Calculated properties

According to harmonic transition-state theory on rev-vdW-DF2, the reaction Al(CH3CH(CH2)CH3)2* + TaBr5* → Al(CH3CH(CH2)CH3)2Br* + TaBr4* on Al-terminated Al3Ta(110) (remark: this method missed its lab check on barriers; a lower minimum lies just before the saddle) has a log10 of the forward rate coefficient in s⁻¹ per surface site at 200 °C, for unit coverages of the reactants of 12.6, a log10 of the forward rate coefficient in s⁻¹ per surface site at 300 °C, for unit coverages of the reactants of 12.5 and a log10 of the forward rate coefficient in s⁻¹ per surface site at 400 °C, for unit coverages of the reactants of 12.4.

At the rev-vdW-DF2//r2SCAN+rVV10 level, the removal of one surface atom as GeCl4(g) on Si0.5Ge0.5(100), with OH on each dimer's Si and H on its Ge, on alternate sides of the row, after replacing 3.3 OH per nm² by Cl (1.23 nm² slab cell) (remark: not checked against measurements; an upper bound; one random arrangement of the alloy) shows a removal energy at the easiest site found, with any ligands taken from the surface of 7.63 eV.

At the DFT-HSE06 level, a Cd substitutional (CdSi) in diamond cubic Si (charge +1, spin 3/2, about Td symmetry, nucleus: Si with 4 Si at 2.33 to 2.36 Å, 3.89 Å from the atom with the most spin, mean of 12 alike) shows a net spin within the atom's Voronoi cell of 0.033 electrons, a local p-channel spin population (PAW-sphere projection) of 0.011 electrons and a d-orbital spin population in the atom's PAW sphere of 0.004 electrons.

According to PBEsol on r2SCAN+rVV10 geometries, free-standing α-Al₂O₃ in the corundum structure (R3̄c, (112̄0) slab, thickness = 6 cation layers) (hkl in the 4.8 × 4.8 × 13.0 Å cell setting, NH-for-O substitution at 2 per 36 Å² on each face) (remark: not checked against measurements) has a surface formation energy (mean of both faces, relative to the crystal and free NH3 and H2O at 0 K) of 2.79 J m-2, an energy relative to the bulk α (corundum, R-3c) phase and free NH3 and H2O at 0 K of 516.3 meV per cation and an E(products) − E(reactants) per O replaced by NH when the bare slab reacts with NH₃ and liberates H₂O of 0.706 eV.